Computed values

DFT-PBEsol run on Cs2MgCrH6 (#164) finished: heat of formation = -0.20 eV/atom
PBEsol+DMFT run on MgRuO4 (P21/c) finished: largest persistent d-electron local moment in the paramagnet = 0.875 μB, largest instantaneous d-shell magnetic moment = 1.844 μB
DFT-PBEsol run on TiPd (P4/mmm), (110) surface, 3.9 Å film finished: surface energy per unit area = 2.09 J m⁻²
vdW-DF-C09 run on TiPt2S2Se4 (#164), neutral Se vacancy defect (v_Se) (site 2 of 2), 36-atom cell finished: mean density of states in a window of roughly ±0.4 eV centred on EF = 0.362 states/eV per atom
TM run on L12 TaRh3, In incorporated on the Ta sublattice (In_Ta), 1 in 8 finished: mean density of states in a window of roughly ±0.4 eV centred on EF = 0.657 states/eV per atom
r2SCAN+rVV10 run on NbRuNiAl (I-4m2), (100) surface, 4.0 Å film finished: mean density of states in a window of roughly ±0.2 eV centred on EF = 0.684 states/eV per atom
PET-OMAD-S (machine-learned potential) run on (10-10) CaAu2AgZn2 surface (#164), 7.7 Å film finished: surface energy per unit area = 1.19 J m⁻²
DFT-r2SCAN run on (11-20) Sr2NiCu3Si2 surface (#156), 8.1 Å film finished: vacuum work function = 3.33 eV
DFT-HSE06 run on In5AlN5As (#1), neutral In vacancy defect (v_In) (site 3 of 5), 24-atom cell, from the pure elements (remark: doubtful: it includes the strain energy of another functional's geometry) finished: defect formation energy = 5.61 eV
DFT-PBEsol run on Mg5MnPt6 (Immm) finished: vL (polycrystal) = 4.369 km/s, S-wave velocity of the polycrystalline material = 2.340 km/s, elastic Debye temperature θD = 314.4 K
MACE-MPA-0 (machine-learned potential) run on PtNi3 (#166) finished: volume per atom = 12.4 Å3/atom
HISS+SOC run on Th2N2S (P-3m1), (11-20) surface, 8.0 Å film finished: calculated band gap Eg = 2.84 eV
DFT (LDA) run on Sc2ZnGa (#123), Sn incorporated on the Ga sublattice (Sn_Ga), 1 in 8 finished: mean density of states in a window of roughly ±0.4 eV centred on EF = 0.663 states/eV per atom
DFT-PBEsol run on Sr2Ca2MgCdP4 (Cm) (remark: doubtful) finished: total (electronic + ionic) dielectric constant = 17.1
DFT-HSE06 run on UIr2Ge2 (#129) (remark: not the ground state) finished: calculated band gap Eg = 0.00 eV
DFT-r2SCAN run on Cd4Hf3SnO12 (#2) finished: average distance d_avg from Hf to the 6 nearest atoms = 2.078 Å
TPSS run on InAl5SbAs5 (#6) (remark: doubtful: it includes the strain energy of another functional's geometry) finished: heat of formation = -0.36 eV/atom
SCAN+rVV10 run on MgZn2Al3Sb3Te3 (#8) finished: heat of formation = -0.38 eV/atom
DFT-PBEsol run on AgCu3Zn4 (#123), neutral Zn vacancy defect (v_Zn), 32-atom cell, from the pure elements (remark: doubtful) finished: defect formation energy = 1.22 eV
DFT-r2SCAN run on Sr3SnGe2F18 (#155) finished: electron effective mass = 0.70 m0
DFT (LDA) run on (100) InGaAl3P5 surface (#44), 7.8 Å film (remark: doubtful: it includes the strain energy of another functional's geometry) finished: surface energy per unit area = 1.00 J m⁻²
DFT-r2SCAN run on Ba2F2BrI (#99), neutral Ba vacancy defect (v_Ba) (site 1 of 2), 24-atom cell finished: total spin moment ms of the cell = 2 μB, maximum site-projected spin moment = 1.053 μB
r2SCAN+rVV10 run on Zr2Ni2GaSb (I-42d), (110) surface, 6.3 Å film finished: vacuum work function = 3.97 eV
DFT-HSE06 run on (10-10) V4Cr2Mn3 surface (#164), 13.9 Å film finished: mean density of states in a window of roughly ±0.2 eV centred on EF = 0.452 states/eV per atom